Q: What does rVV10 give for MnNi2S6 [C2/m] (remark: without LO-TO splitting)?
A: The highest Γ-point phonon frequency is 343 cm^-1.

Task: estimate the PBEsol result for Mg2Pb2Se3Te [P1] (remark: doubtful: it relaxed to a cell whose proportions differ from the given one's by over 8%; without LO-TO splitting).
Answer: highest Γ-point phonon frequency 232 cm^-1